With r²SCAN, we obtain for orthorhombic Y2ZrRu3 in Cmmm a plasma frequency of 5.95 eV, a rms Fermi velocity of 7.12 ×10⁵ m/s, a resistivity times mean free path of 10.3 ×10⁻¹⁶ Ω m², a lowest plasma frequency of 5.91 eV, a highest plasma frequency of 6.02 eV and a resistivity times mean free path along best axis of 9.99 ×10⁻¹⁶ Ω m².
Calculations on SrY3Ru in Pmma with r²SCAN yield a mean Bader charge (Sr) of 0.96 e, a mean Bader charge (Y) of 0.59 e and a mean Bader charge (Ru) of -2.74 e.
Calculations on rhombohedral CaSnS3 in R-3 with r²SCAN shifted to the HSE06 gap yield a refractive index at 589 nm (across c) of 2.66 and a refractive index at 589 nm (along c) of 2.58.
With r²SCAN, we obtain for orthorhombic WFeB2 in Amm2 a states at the Fermi level of 0.41 per eV per atom.
Calculations on FeRuO4 in P21/c with r²SCAN+U yield an elastic constant (C44) of 146 GPa, an elastic constant (C55) of 99.4 GPa, an elastic constant (C66) of 161 GPa, an elastic constant (C15) of 40.3 GPa, an elastic constant (C25) of -25.9 GPa and an elastic constant (C35) of 17.4 GPa.
With r²SCAN, we obtain for rhombohedral IrPd3As8 in R-3 a shear modulus of 56.8 GPa, a Young's modulus of 149 GPa, a Poisson ratio of 0.31, a density of 8.49 g/cm³, a hydrostatic bulk modulus of 132 GPa and a universal anisotropy index of 0.62.
Calculations on monoclinic Ca2Ir2Ga in C2/c with r²SCAN yield a states at the Fermi level of 0.52 per eV per atom.
With r²SCAN, we obtain for monoclinic zinc orthovanadate (Zn3V2O8) in C2/c a bulk over shear modulus of 2.87, a longitudinal sound speed of 5.52 km/s, a transverse sound speed of 2.69 km/s, a mean sound speed of 3.02 km/s, a Debye temperature of 391 K and a minimum lattice thermal conductivity of 1.1 W/(m K).